Simulation summary

| Formula | Case | Method | Remark | Result |
|---|---|---|---|---|
| decomposition of adsorbed CH3CH(C)NC(CH3)N to adsorbed CH3C(N)N and adsorbed CH3CHC on the Co(0001) surface | - | RPBE//rev-vdW-DF2 | - | activation barrier from the adsorbed reactant 1.08 eV |
| surface reaction SiF(ads) → F(ads) + Si(ads) on Ru(0001) | - | optB88-vdW//rev-vdW-DF2 | the same calculation in rev-vdW-DF2 missed its lab check | activation barrier from the adsorbed reactant 1.69 eV |
| decomposition of adsorbed SiH3SiH2 to adsorbed SiH3 and adsorbed SiH2 on the W(110) surface | - | RPBE//rev-vdW-DF2 | an adsorbate has partly split; the path may rise further; the barrier may be far too high, as the path may not begin at the reactant's lowest pose; only an estimate, as no saddle converged; further bonds break past the saddle | activation barrier from the adsorbed reactant 2.12 eV |
| decomposition of adsorbed SiClN(C(CH3)(NCH3))(CH3) to adsorbed Me-amd and SiCl on Ni-terminated δ-phase Ni2Si(100) (lattice parameters b < a < c) | Me-amd: N,N'-dimethylacetamidinate | RPBE//rev-vdW-DF2 | - | activation barrier from the adsorbed reactant 0.58 eV |
| reaction Rh(CH2CCH2)* → Rh* + CH2CCH2* on Si-terminated MnP-type RhSi(011) (axes b < a < c) | - | RPBE//rev-vdW-DF2 | a much lower path may exist | activation barrier from the adsorbed reactant 1.16 eV |
| loss of one H atom from adsorbed CH3C(CH)CH2 to the Al/Sc-terminated Al3Sc(111) surface, leaving CH3C(CH)CH* and H* | - | RPBE//rev-vdW-DF2 | - | activation barrier from the adsorbed reactant 0.55 eV |
| reaction SiH* → H* + Si* on Sc/Si-terminated ScSi(010) (axes c < a < b) | - | rev-vdW-DF2 | this method missed its lab check; the program warned about an electronic state | activation barrier from the adsorbed reactant 0.40 eV |
| decomposition of adsorbed CHCHO to adsorbed HCO and adsorbed CH on the Ir(211) surface | - | RPBE//rev-vdW-DF2 | - | activation barrier from the adsorbed reactant 1.03 eV |
| *CH3C(C)CH2 → *CH3C(C)CH + *H on TaSi2(10-12) (Si-terminated) | - | rev-vdW-DF2 | this method missed its lab check; the surface itself rearranges | activation barrier from the adsorbed reactant 0.65 eV |
| the reaction Ti(NH2)(Cp)* → TiCp(NH)* + H* on N/Ti-terminated TiN(100) | - | rev-vdW-DF2 | this method missed its lab check | activation barrier from the adsorbed reactant 1.06 eV |
| the reaction CoH(PF2)(PF3)* → Co(PF2)(PF3)* + H* on Al/Co-terminated CoAl(110) | - | r²SCAN+rVV10//rev-vdW-DF2 | the same calculation in rev-vdW-DF2 missed its lab check; the slab's lower magnetic state isn't used | activation barrier from the adsorbed reactant 0.15 eV |
| reaction Cu(hfac)* → Cu(CF3C(O)CC(CF3)O)* + H* on Al-terminated θ-CuAl2(001) | hfac: hexafluoroacetylacetonate | RPBE//rev-vdW-DF2 | the barrier may be too low, as DFT didn't follow the whole path | activation barrier from the adsorbed reactant 2.18 eV |
| Mo(NH3)Cl4*-to-Mo(HCl)(NH2)Cl3* conversion on Mo/N-terminated beta-Mo2N(001) | - | optB88-vdW//rev-vdW-DF2 | the same calculation in rev-vdW-DF2 missed its lab check | activation barrier from the adsorbed reactant 1.42 eV |
| reaction Al(acac)(CH3)2* → Al(acac)(CH3)* + CH3* on Rh(211) | acac: acetylacetonate | optB88-vdW//rev-vdW-DF2 | the same calculation in rev-vdW-DF2 missed its lab check; an earlier saddle may be higher; the top lies below the separated reactants or products | activation barrier from the adsorbed reactant -0.01 eV; energy of the transition state relative to the gas-phase reactant -2.17 eV |
| the reaction Si2H6* → 2 SiH3* on Si-terminated tetragonal WSi2(112) | - | RPBE//rev-vdW-DF2 | the reactant is unbound in this method, so this means little | activation barrier from the adsorbed reactant 0.73 eV |
| the reaction Ti(CH2)* → Ti* + CH2* on Al-terminated γ-TiAl(110) | - | r²SCAN+rVV10//rev-vdW-DF2 | the same calculation in rev-vdW-DF2 missed its lab check; the saddle has no imaginary mode on a rigid slab; the energy of spin polarization is rev-vdW-DF2's; the barrier may be too low, as DFT didn't follow the whole path; the slab's lower magnetic state isn't used | activation barrier from the adsorbed reactant 1.04 eV |
| fragmentation of adsorbed CH3NCH into CH3N and CH adspecies on Si-terminated TiSi2(111), Strukturbericht C54 | - | rev-vdW-DF2 | this method missed its lab check; the surface itself rearranges | activation barrier from the adsorbed reactant 0.90 eV |
| reaction Mo((CH3)3CN)* → Mo(CH3C(CH2)(CH3)N)* + H* on Mo(111) | - | RPBE//rev-vdW-DF2 | - | activation barrier from the adsorbed reactant 0.91 eV |
| fragmentation CH3N(CH3)NH(a) → N(CH3)2(a) + NH(a) on (10-11)-oriented ε-TaN with nitrogen termination | - | rev-vdW-DF2 | this method missed its lab check | activation barrier from the adsorbed reactant 0.27 eV |
| the reaction SiH3Cl* → SiH2Cl* + H* on Si-terminated tetragonal MoSi2(112) precovered with 14.5 F per nm² | 1.24 nm² cell | RPBE//rev-vdW-DF2 | the surface itself rearranges; the layer has a lower arrangement that the search missed; the layer rearranges into a higher form than its reference, and a lower one may exist; may include a further rebuilding of the surface; the reactant is unbound in this method, so this means little | activation barrier from the adsorbed reactant 1.82 eV |
| elementary step CH2CH* → CH2C* + H* on the Ru/Si-terminated (110) surface of RuSi in the CsCl structure type | - | optB88-vdW//rev-vdW-DF2 | the same calculation in rev-vdW-DF2 missed its lab check | activation barrier from the adsorbed reactant 0.28 eV |
| the reaction CH2C(N)NH* → CH2C(N)N* + H* on Ni/Si-terminated NiSi(111) | - | rev-vdW-DF2 | this method missed its lab check; the surface itself rearranges | activation barrier from the adsorbed reactant 1.47 eV |
| the reaction Al(CH3)ClI* → AlClI* + CH3* on Al-terminated Al3Ti(110) | - | optB88-vdW//rev-vdW-DF2 | the same calculation in rev-vdW-DF2 missed its lab check | activation barrier from the adsorbed reactant 0.34 eV; energy of the transition state relative to the gas-phase reactant -1.53 eV |
| *SiClF → *SiF + *Cl on NbSi2(10-12) (Si-terminated) | - | RPBE//rev-vdW-DF2 | - | activation barrier from the adsorbed reactant 0.28 eV |
| loss of one H atom from adsorbed CH3NH2 to the Ni(111) surface, leaving CH2NH2* and H* | - | rev-vdW-DF2 | this method missed its lab check | activation barrier from the adsorbed reactant 0.89 eV; energy of the transition state relative to the gas-phase reactant -0.26 eV |
| *SiBrI → *SiBr + *I on Mo3Si(110) (Si-terminated) | - | RPBE//rev-vdW-DF2 | - | activation barrier from the adsorbed reactant 0.16 eV |
| the reaction CH3CH(CH3)NH2* → CH3CH(CH3)NH* + H* on Al/Ni-terminated NiAl(110) | - | optB88-vdW//rev-vdW-DF2 | the same calculation in rev-vdW-DF2 missed its lab check | activation barrier from the adsorbed reactant 1.07 eV; energy of the transition state relative to the gas-phase reactant -0.13 eV |
| the reaction CH2NC* → CH2* + CN* on Co/Si-terminated CoSi(100) | - | r²SCAN+rVV10//rev-vdW-DF2 | the same calculation in rev-vdW-DF2 missed its lab check; the slab's lower magnetic state isn't used | activation barrier from the adsorbed reactant 1.06 eV |
| reaction H2* → 2 H* on Si-terminated CoSi2(111) | - | r²SCAN+rVV10//rev-vdW-DF2 | the same calculation in rev-vdW-DF2 missed its lab check; the saddle is mainly another motion than the bond's breaking | activation barrier from the adsorbed reactant 0.40 eV; energy of the transition state relative to the gas-phase reactant 0.36 eV |
| the reaction Ni(CO)3* → Ni(CO)2* + CO* on Si-terminated NiSi2(111) | - | optB88-vdW//rev-vdW-DF2 | the same calculation in rev-vdW-DF2 missed its lab check; the saddle has no imaginary mode on a rigid slab; the top lies below the separated reactants or products | activation barrier from the adsorbed reactant 0.26 eV |
| the reaction cyclo[C(CH3)(SiCl2)CHCHCHCH]* → (MeCp)* + SiCl2* on Si-terminated ZrSi2(021) (axes c < a < b) | - | r²SCAN+rVV10//rev-vdW-DF2 | the same calculation in rev-vdW-DF2 missed its lab check | activation barrier from the adsorbed reactant 0.96 eV |